First-principles data

## orthorhombic HfSiC2 [Pmc21, No. 26]
LAK results
remark: doubtful: it includes the strain energy of another functional's geometry
enthalpy of formation: -0.2 eV atom⁻¹

## tetragonal FeSiAl [I4mm, No. 107]
DFT (PBEsol) results
enthalpy of formation: -0.4 eV atom⁻¹

## triclinic C16Cl8N2 [P-1, No. 2]
r²SCAN+D3(BJ) results
enthalpy of formation: 0.1 eV atom⁻¹

## W2Ru4IrPt [P1]
HSE06 hybrid DFT results
remark: doubtful: it includes the strain energy of another functional's geometry
enthalpy of formation: -0.3 eV atom⁻¹

## cubic Ba4P2S [Fd-3m, No. 227]
PBEsol+D3(BJ) results
enthalpy of formation: -1.4 eV atom⁻¹

## Mo2IrO6 [P-3m1]
r²SCAN+rVV10 results
remark: not the ground state; doubtful: it includes the strain energy of another functional's geometry
enthalpy of formation: -1.6 eV atom⁻¹

## tetragonal Zn4NiCuGa2 [P4/mmm, No. 123]
r2SCAN meta-GGA results
enthalpy of formation: 0.0 eV atom⁻¹

## Ni2V2Si3Ge [P4mm]
AM05 results
enthalpy of formation: -0.3 eV atom⁻¹